Simulation summary

indium aluminum sulfide InAlS3 (Pnma), species: H2O | r²SCAN+rVV10 | −ΔE_rxn for H2O uptake 1.55 eV per molecule | H2O mass uptake (step 1) 11.4 %
yttrium thorium phosphide Y3ThP4 (Pm-3m), species: H2O | DFT-r2SCAN | −ΔE_rxn for H2O uptake 2.50 eV per molecule | H2O mass uptake (step 1) 1.2 %